Within HISS+SOC, a (10-10) film of Pd6Sn2Si (about 12 Å thick (on the ordered crystal's own axes), with Ni for the outermost Pd) is found to have a calculated E_gap of 0.00 eV. A neutral indium monovacancy (V_{In}) (site 2 of 2) in ordered In0.375Ga0.625Sb (space group P-4m2) (32-atom cell) was studied in r2SCAN, where its avg. 1NN radial relaxation around the defect (+ outward, − inward) equals -0.419 Å and its maximum host-atom displacement Δr_max equals 0.468 Å. CoIn2Te4 (space group C2) was studied in r2SCAN, where its V/N equals 33.7 Å3/atom. Within PET-OMAD-S (machine-learned potential), Sn6Se5 (space group C2/m) is found to have an E_f of -0.33 eV per atom. OsGa2 (space group Fddd) was studied in PET-MAD-S 1.6 (machine-learned potential), where its E_f equals -0.21 eV per atom. Within PBEsol, CuSiF6 (space group P-1) is found to have a calculated E_gap of 0.33 eV. LaYBiTe (11-20) (space group R3m) (6.7 Å film) was studied in LDA (remark: doubtful: it includes the strain energy of another functional's geometry), where its γ_surf equals 1.01 J/m^2. Pd2AuCu3 (110) (space group P4/mmm) (4.3 Å film) was studied in r2SCAN+rVV10, where its work function equals 5.16 eV. PdNiAu6 (100) (space group I4/mmm) (6.0 Å film) was studied in SevenNet-l3i5 (machine-learned potential), where its γ_surf equals 0.97 J/m^2. Within r2SCAN, a silver dopant on a silicon site (Ag_{Si}) (site 2 of 5) in 15R-SiC (space group R3m) (1 in 20) is found to have a cell spin magnetic moment of 1 Bohr magnetons and a maximum local spin moment of 0.196 Bohr magnetons. Within LDA, the (100) surface of Cd5S2Se3 (space group Imm2) (8.5 Å film) is found to have a conduction band minimum below the vacuum level of 4.66 eV. PdCu2Ag6 (space group Immm) was studied in N12, where its DOS within ~0.4 eV of E_F equals 0.262 states/eV per atom and its ΔH_mix relative to PdCu8 (I4/mmm) and PdAg8 (I4/mmm) equals 51.99 meV per atom. Within rVV10, HBiSe2O6 (space group Cmc21) (remark: without LO-TO splitting) is found to have a highest-frequency Γ mode without LO–TO splitting of 3567 1/cm. A zinc dopant on an indium site (Zn_{In}) in Mg7In (space group C2/m) (1 in 4) was studied in r2SCAN+SOC, where its DOS within ~0.4 eV of E_F equals 0.382 states/eV per atom. The (010) surface of HgZn2SSe2 (space group Cm) (4.0 Å film) was studied in HSE06, where its avg. NN distance r_NN equals 2.350 Å, its extent of the slab's atomic coordinates along the surface normal equals 2.526 Å and its shortest interatomic distance d_min equals 2.255 Å. A tin dopant on a phosphorus site (Sn_{P}) (site 2 of 2) in In3PSb2 (space group P3m1) (1 in 6) was studied in HSE06 (remark: doubtful: a missing or small moment may come from starting with too little spin, or none), where its cell spin magnetic moment equals 0.000 Bohr magnetons and its maximum local spin moment equals 0.000 Bohr magnetons.